Computed values

We ran transition-state theory with Eckart tunneling on PBE0-D3(BJ)//ωB97X-D3(BJ) on SnCl4 + Si2Cl6 → Sn(SiCl3)Cl3 + SiCl4 (silylation, gas phase) (remark: not checked against measurements) and found that its log₁₀ of the second-order rate constant (cm³ molecule⁻¹ s⁻¹) in the infinite-pressure limit at 100 °C is -50.7, its log₁₀ of the second-order rate constant (cm³ molecule⁻¹ s⁻¹) in the infinite-pressure limit at 200 °C is -43.2, its log₁₀ of the second-order rate constant (cm³ molecule⁻¹ s⁻¹) in the infinite-pressure limit at 300 °C is -38.3 and its log₁₀ of the second-order rate constant (cm³ molecule⁻¹ s⁻¹) in the infinite-pressure limit at 400 °C is -34.8. When the gas-phase insertion BBr3 + SiF2 → BBr2SiBrF2 is calculated with transition-state theory with Eckart tunneling on CCSD(T)//ωB97X-D3(BJ) (remark: the same calculation in ωB97M-V missed its lab check on rates; may be far slower at low pressure; its basis overbinds saddles with such heavy atoms, so the barrier is probably too low), the log₁₀ of the second-order rate constant (cm³ molecule⁻¹ s⁻¹) in the infinite-pressure limit at 100 °C is -16.1, the log₁₀ of the second-order rate constant (cm³ molecule⁻¹ s⁻¹) in the infinite-pressure limit at 200 °C is -15.7, the log₁₀ of the second-order rate constant (cm³ molecule⁻¹ s⁻¹) in the infinite-pressure limit at 300 °C is -15.4 and the log₁₀ of the second-order rate constant (cm³ molecule⁻¹ s⁻¹) in the infinite-pressure limit at 400 °C is -15.1. When the gas-phase reaction Ru(cyclo[CHCHCHCHN])(EtCp) + Si(OH)3(Si(OH)3) → Ru(Si(OH)3)(EtCp) + Si(OH)3(cyclo[NCHCHCHCH]) (second reactant: a molecular model of an oxygen vacancy, which is an Si-Si bond; surface modeled: silica) is calculated with transition-state theory with Eckart tunneling on r²SCAN-D4//ωB97X-D3(BJ) (remark: not checked against measurements; in ωB97M-V at 300 °C it's limited by the products' separation, so only an upper bound; the new group bends back onto the metal, which a surface may not allow; another of the model's groups binds in the highest saddle, which may lie too low), the log₁₀ of the second-order rate constant (cm³ molecule⁻¹ s⁻¹) in the infinite-pressure limit at 100 °C is -27.3, the log₁₀ of the second-order rate constant (cm³ molecule⁻¹ s⁻¹) in the infinite-pressure limit at 200 °C is -23.4, the log₁₀ of the second-order rate constant (cm³ molecule⁻¹ s⁻¹) in the infinite-pressure limit at 300 °C is -20.8 and the log₁₀ of the second-order rate constant (cm³ molecule⁻¹ s⁻¹) in the infinite-pressure limit at 400 °C is -19.1. When the gas-phase abstraction MoH2(EtCp)2 + CH3 → MoH2(cyclo[C(CH2CH2)CHCHCHCH])(EtCp) + CH4 is calculated with transition-state theory with Eckart tunneling on r²SCAN-D4//ωB97X-D3(BJ) (remark: not checked against measurements), the log₁₀ of the second-order rate constant (cm³ molecule⁻¹ s⁻¹) in the infinite-pressure limit at 100 °C is -18.7, the log₁₀ of the second-order rate constant (cm³ molecule⁻¹ s⁻¹) in the infinite-pressure limit at 200 °C is -17.8, the log₁₀ of the second-order rate constant (cm³ molecule⁻¹ s⁻¹) in the infinite-pressure limit at 300 °C is -17.0 and the log₁₀ of the second-order rate constant (cm³ molecule⁻¹ s⁻¹) in the infinite-pressure limit at 400 °C is -16.5. We ran transition-state theory with Eckart tunneling on ωB97M-V//ωB97X-D3(BJ) on the gas-phase protolysis RhF5I + HI → RhF4I2 + HF (remark: this method missed its lab check on rates; in ωB97M-V at 300 °C it's limited by collisions, so only an upper bound; spin-contaminated; a ground state's spin is unsure; needs a change of spin, so may be far slower; a far lower saddle may exist; overstated, as the saddle lies below the reactants; a path in another spin may be far faster) and found that its log₁₀ of the high-pressure limiting rate coefficient in cm³ molecule⁻¹ s⁻¹ for the quartet channel at 100 °C is -9.6, its log₁₀ of the high-pressure limiting rate coefficient in cm³ molecule⁻¹ s⁻¹ for the quartet channel at 200 °C is -9.6, its log₁₀ of the high-pressure limiting rate coefficient in cm³ molecule⁻¹ s⁻¹ for the quartet channel at 300 °C is -9.5 and its log₁₀ of the high-pressure limiting rate coefficient in cm³ molecule⁻¹ s⁻¹ for the quartet channel at 400 °C is -9.5. We ran transition-state theory with Eckart tunneling on PW6B95-D3(BJ)//ωB97X-D3(BJ) on the gas-phase abstraction SnCl4 + SiCl3 → SnCl3 + SiCl4 and found that its log₁₀ of the second-order rate constant (cm³ molecule⁻¹ s⁻¹) in the infinite-pressure limit at 100 °C is -13.5, its log₁₀ of the second-order rate constant (cm³ molecule⁻¹ s⁻¹) in the infinite-pressure limit at 200 °C is -13.6, its log₁₀ of the second-order rate constant (cm³ molecule⁻¹ s⁻¹) in the infinite-pressure limit at 300 °C is -13.6 and its log₁₀ of the second-order rate constant (cm³ molecule⁻¹ s⁻¹) in the infinite-pressure limit at 400 °C is -13.6. When the protolytic elimination of HF from Rh(OH)2F4 + H2O to form Rh(OH)3F3 in the gas phase is calculated with transition-state theory with Eckart tunneling on r²SCAN-D4//ωB97X-D3(BJ) (remark: the same calculation in ωB97M-V missed its lab check on rates), the log₁₀ of the second-order rate constant (cm³ molecule⁻¹ s⁻¹) in the infinite-pressure limit at 100 °C is -25.4, the log₁₀ of the second-order rate constant (cm³ molecule⁻¹ s⁻¹) in the infinite-pressure limit at 200 °C is -22.8, the log₁₀ of the second-order rate constant (cm³ molecule⁻¹ s⁻¹) in the infinite-pressure limit at 300 °C is -21.1 and the log₁₀ of the second-order rate constant (cm³ molecule⁻¹ s⁻¹) in the infinite-pressure limit at 400 °C is -19.8. When the protolytic elimination of CH4 from Ta(CH3)(NH2)2Cl2 + NH3 to form Ta(NH2)3Cl2 in the gas phase is calculated with transition-state theory with Eckart tunneling on PW6B95-D3(BJ)//ωB97X-D3(BJ) (remark: the same calculation in ωB97M-V missed its lab check on rates), the log₁₀ of the second-order rate constant (cm³ molecule⁻¹ s⁻¹) in the infinite-pressure limit at 100 °C is -20.3, the log₁₀ of the second-order rate constant (cm³ molecule⁻¹ s⁻¹) in the infinite-pressure limit at 200 °C is -19.2, the log₁₀ of the second-order rate constant (cm³ molecule⁻¹ s⁻¹) in the infinite-pressure limit at 300 °C is -18.4 and the log₁₀ of the second-order rate constant (cm³ molecule⁻¹ s⁻¹) in the infinite-pressure limit at 400 °C is -17.7.